DFT results

formula, system, functional, remark, breaking Si-H bond distance at the TS [Å], modulus of the imaginary harmonic frequency of the transition structure on a rigid slab [cm-1], "Q_ads^TS (Bader, net) [e]", ΔZPE‡ (forward) [eV]
splitting of surface-bound SiH₂I₂ into adsorbed SiHI₂ and one hydrogen adatom on the silicon-terminated (112) face of tetragonal WSi₂ precovered with 6.4 bromine atoms per square nanometer, surface cell area 1.24 nm², rev-vdW-DF2, "the layer has a lower arrangement that the search missed; the surface itself rearranges; the layer rearranges into a higher form than its reference, and a lower one may exist", 1.76, 270, -0.26, -0.12
the reaction SiH3* → SiH2* + H* on Si/Ti-terminated C54-TiSi2(131) (axes a < b < c), -, rev-vdW-DF2, -, 2.75, 270, -0.69, -0.07